compound	space group	functional	result
Ce6NbO12	R-3	Boltzmann equation in r2SCAN	proportion of κ<sub>L</sub> due to wave-like phonon tunnelling at 300 K (Boltzmann equation, r2SCAN) 8.50 %; mean fractional phonon linewidth ⟨Γ/ω⟩ at T = 300 K from r²SCAN 2.3 %
CuInSiSe<sub>4</sub>	No. 82	Boltzmann equation in r2SCAN	proportion of κ<sub>L</sub> due to wave-like phonon tunnelling at 300 K (Boltzmann equation, r2SCAN) 1.45 %; κ<sub>ph</sub> anisotropy ratio (max/min, 300 K, r2SCAN-BTE) 1.43; κ<sub>lat</sub> along the lowest-conductivity axis (T = 300 K, BTE, r²SCAN) 4.39 W/(m K); mean fractional phonon linewidth ⟨Γ/ω⟩ at T = 300 K from r²SCAN 2.0 %; mean phonon thermal conductivity at 300 K calculated with the r2SCAN functional 5.02 W/(m K)
Ga<sub>4</sub>GeSb<sub>2</sub>Se	No. 121	Boltzmann equation in r2SCAN+rVV10	proportion of κ<sub>L</sub> due to wave-like phonon tunnelling at 300 K (Boltzmann equation, r2SCAN) 1.16 %; κ<sub>ph</sub> anisotropy ratio (max/min, 300 K, r2SCAN-BTE) 1.09; κ<sub>lat</sub> along the lowest-conductivity axis (T = 300 K, BTE, r²SCAN) 9.31 W/(m K); r2SCAN Boltzmann-equation mean phonon linewidth relative to frequency at 300 K 0.85 %; average lattice thermal conductivity at 300 K from the Boltzmann transport equation with r2SCAN 9.89 W/(m K); orientationally averaged lattice contribution to the thermal conductivity for a crystallite size of 20 nm at 300 K (vdW-corrected r2SCAN) 2.54 W/(m K)
ZnAl<sub>2</sub>GeN<sub>4</sub>	No. 121	Boltzmann equation in r2SCAN	proportion of κ<sub>L</sub> due to wave-like phonon tunnelling at 300 K (Boltzmann equation, r2SCAN) 0.00 %; κ<sub>ph</sub> anisotropy ratio (max/min, 300 K, r2SCAN-BTE) 1.11; κ<sub>lat</sub> along the lowest-conductivity axis (T = 300 K, BTE, r²SCAN) 73.65 W/(m K); r2SCAN Boltzmann-equation mean phonon linewidth relative to frequency at 300 K 0.40 %; mean phonon thermal conductivity at 300 K calculated with the r2SCAN functional 79.28 W/(m K)
Ba<sub>3</sub>TaP<sub>3</sub>O	No. 62	Boltzmann equation in r2SCAN+rVV10	proportion of κ<sub>L</sub> due to wave-like phonon tunnelling at 300 K (Boltzmann equation, r2SCAN) 5.57 %; κ<sub>ph</sub> anisotropy ratio (max/min, 300 K, r2SCAN-BTE) 1.53; κ<sub>lat</sub> along the lowest-conductivity axis (T = 300 K, BTE, r²SCAN) 1.79 W/(m K); r2SCAN Boltzmann-equation mean phonon linewidth relative to frequency at 300 K 2.13 %; average lattice thermal conductivity at 300 K from the Boltzmann transport equation with r2SCAN 2.33 W/(m K)
Ca2ZnN2	I4/mmm	Boltzmann equation in r2SCAN	proportion of κ<sub>L</sub> due to wave-like phonon tunnelling at 300 K (Boltzmann equation, r2SCAN) 1.72 %; κ<sub>L</sub>,max/κ<sub>L</sub>,min (r2SCAN, 300 K) 1.4; smallest principal value of the lattice thermal conductivity tensor at 300 K calculated with the r²SCAN functional 10.66 W/(m K); mean fractional phonon linewidth ⟨Γ/ω⟩ at T = 300 K from r²SCAN 1.4 %; average lattice thermal conductivity at 300 K from the Boltzmann transport equation with r2SCAN 12.08 W/(m K)
gallium aluminum antimonide (GaAlSb<sub>2</sub>)	No. 115	Boltzmann equation in r2SCAN+rVV10	proportion of κ<sub>L</sub> due to wave-like phonon tunnelling at 300 K (Boltzmann equation, r2SCAN) 0.00 %; κ<sub>ph</sub> anisotropy ratio (max/min, 300 K, r2SCAN-BTE) 1.11; κ<sub>lat</sub> along the lowest-conductivity axis (T = 300 K, BTE, r²SCAN) 38.91 W/(m K); r2SCAN Boltzmann-equation mean phonon linewidth relative to frequency at 300 K 0.40 %; average lattice thermal conductivity at 300 K from the Boltzmann transport equation with r2SCAN 41.86 W/(m K)
BeGeAs2	I-42d	Boltzmann equation in r2SCAN+rVV10	proportion of κ<sub>L</sub> due to wave-like phonon tunnelling at 300 K (Boltzmann equation, r2SCAN) 0.29 %; κ<sub>ph</sub> anisotropy ratio (max/min, 300 K, r2SCAN-BTE) 1.04; κ<sub>lat</sub> along the lowest-conductivity axis (T = 300 K, BTE, r²SCAN) 45.84 W/(m K); r2SCAN Boltzmann-equation mean phonon linewidth relative to frequency at 300 K 0.25 %; average lattice thermal conductivity at 300 K from the Boltzmann transport equation with r2SCAN 47.05 W/(m K)